formula & symmetry & functional & bulk modulus [GPa] \\
\hline
NiBeSi & Pnma & DFT-r2SCAN & 178 \\